Simulation summary

With r2SCAN, we obtain for monoclinic thallous dihydrogen phosphate (space group P21/c) (remark: has imaginary modes; without LO-TO splitting) a highest zone-center phonon frequency of 2509 cm⁻¹.